First-principles data

Ca2Ir3Si in R-3m was studied in HSE06, where its volume equals 17 Å³ per atom.

Mg₃RhAl₃Si₂ in P6̄2m was studied in rVV10, where its volume equals 17 Å³ per atom.